Experiment gives B2 Ca3 O6 (R-3c) a formation enthalpy of -3421.3 kJ/mol (298 K). According to r2SCAN0, rhombohedral B2 Ca3 O6 in No. 167 has a ΔH$_{f}$ of -3.2 eV atom⁻¹.
According to DFT-HSE06, AgCuHgSnS4 in I-4 has a ΔH$_{f}$ of -0.4 eV atom⁻¹.
At the DFT-r2SCAN level, MgAg5Au4 in P-1 shows a ΔH$_{f}$ of -0.2 eV atom⁻¹.
According to DFT-r2SCAN, hexagonal In1 Nb1 S2 in No. 187 has a ΔH$_{f}$ of -1.0 eV atom⁻¹.
According to r2SCAN+rVV10, Ag2HgGeSeS3 in Pmn21 has a ΔH$_{f}$ of -0.3 eV atom⁻¹.
According to r2SCAN+rVV10, orthorhombic Cs1 Hg1 Se3 Y1 in No. 63 has a ΔH$_{f}$ of -1.5 eV atom⁻¹.
At the DFT-r2SCAN level, NaCa4B3N6 in Im-3m shows a ΔH$_{f}$ of -1.3 eV atom⁻¹.
Experimentally, HgTe (F-43m) has a formation enthalpy of -7.6 kcal/mol (298 K). At the DFT-r2SCAN level, zinc-blende HgTe shows a ΔH$_{f}$ of -0.2 eV atom⁻¹.
At the DFT-r2SCAN level, monoclinic Sn5 Te6 in No. 12 shows a ΔH$_{f}$ of -0.2 eV atom⁻¹.
At the DFT-r2SCAN level, tetragonal N5 Zr8 in No. 115 shows a ΔH$_{f}$ of -1.5 eV atom⁻¹.
According to DFT-r2SCAN, La4SnTe3 in I4/mmm has a ΔH$_{f}$ of -1.7 eV atom⁻¹.
At the DFT-r2SCAN level, Sc3S4 in Cmmm shows a ΔH$_{f}$ of -2.2 eV atom⁻¹.
At the DFT-r2SCAN level, hexagonal Bi1 Mg14 Zn1 in No. 187 shows a ΔH$_{f}$ of 0.0 eV atom⁻¹.
According to DFT-r2SCAN, tetragonal Ca2 Ge1 N4 Si1 in No. 121 has a ΔH$_{f}$ of -0.8 eV atom⁻¹.
According to DFT-r2SCAN, rhombohedral Cu1 Ge1 P1 Se1 in No. 160 has a ΔH$_{f}$ of -0.2 eV atom⁻¹.
At the DFT-r2SCAN level, orthorhombic Cu1 Ge1 Si3 Zr2 in No. 63 shows a ΔH$_{f}$ of -0.6 eV atom⁻¹.